Calculated properties

1. K2S5Ti2 (space group C2/c, monoclinic): r2SCANh total magnetic moment per atom 0.00 μB/atom
2. cupric telluride (space group P-3m1, trigonal): r2SCAN total magnetic moment per atom 0.00 μB/atom
3. Ta3Sb5O16 (space group P-1): PBEsol total magnetic moment per atom 0.00 μB/atom
4. La7O15 (space group Cm, monoclinic): r2SCAN (remark: the magnetic order is undecided) total magnetic moment per atom 0.05 μB/atom
5. Al8Re3Sc (space group P6/mmm, hexagonal): r2SCAN total magnetic moment per atom 0.00 μB/atom
6. Na3Ba24Ca46P47 (space group P31m): r2SCAN total magnetic moment per atom 0.00 μB/atom
7. Pt2Re (space group P-3m1, trigonal): r2SCAN+rVV10 total magnetic moment per atom 0.00 μB/atom
8. Pb2HfO4 (space group R-3m): r2SCAN+U total magnetic moment per atom 0.00 μB/atom